Te1 Y7 in Cmcm by DFT-r2SCAN => mean Bader basin volume (Y) 30.6 Å³, mean Bader basin volume (Te) 39.8 Å³
In4 Ir1 Mg1 in Pmma by DFT-r2SCAN => mean Bader basin volume (Mg) 9.2 Å³, mean Bader basin volume (Ir) 26.0 Å³, mean Bader basin volume (In) 24.6 Å³
Mg3Ga4 in Immm by DFT-r2SCAN => mean Bader basin volume (Mg) 6.8 Å³, mean Bader basin volume (Ga) 27.2 Å³
Al5 Mg1 Pt2 in Immm by DFT-r2SCAN => mean Bader basin volume (Mg) 7.2 Å³, mean Bader basin volume (Pt) 39.2 Å³, mean Bader basin volume (Al) 10.3 Å³
Cs3K3CaI8 in R-3m by r²SCAN+rVV10 => mean Bader basin volume (Cs) 40.9 Å³, mean Bader basin volume (K) 23.3 Å³, mean Bader basin volume (Ca) 15.0 Å³, mean Bader basin volume (I) 59.5 Å³
Cl6 Rb2 Sr1 in C2/m by r²SCAN+rVV10 => mean Bader basin volume (Rb) 28.1 Å³, mean Bader basin volume (Sr) 19.6 Å³, mean Bader basin volume (Cl) 33.9 Å³
Ca5Zn4 in P21/c by DFT-r2SCAN => mean Bader basin volume (Ca) 17.3 Å³, mean Bader basin volume (Zn) 41.3 Å³
K3 S6 Sr2 U1 in C2/m by r²SCAN+rVV10 => mean Bader basin volume (K) 21.5 Å³, mean Bader basin volume (Sr) 18.9 Å³, mean Bader basin volume (U) 18.6 Å³, mean Bader basin volume (S) 35.3 Å³